| Formula | Symmetry | Case | Method | Result |
|---|---|---|---|---|
| CuAu7 | Fm-3m | Ni substituting for Au (next to 12 Au), 14.3% Ni | optB88-vdW | DOS within ~0.4 eV of EF 0.479 states/eV per atom |
| ordered Ge0.5Si0.5O2(110) | No. 20 | 5.1 Å thick film | PET-OMat-S (machine-learned potential) | E_surf 0.57 J/m² |
| ordered Sr0.5Ca0.5Br2(11-20) | No. 166 | 7.8 Å thick film | GGA-PBE | E_surf 0.21 J/m² |
| Cd2SSe | P3m1 | (11-20) surface, 6.4 Å film | HSE06@PBE | CBM depth below vacuum 3.93 eV |